When Cs2NaP7 [P21/c] is calculated with r²SCAN+rVV10, the electrons per atom (filled shells, Cs 5p) is 6.0, the band centre from the valence band top (filled shells, Cs 5p) is -8.58 eV, the electrons per atom (filled shells, P 3p) is 3.6 and the band centre from the valence band top (filled shells, P 3p) is -2.86 eV.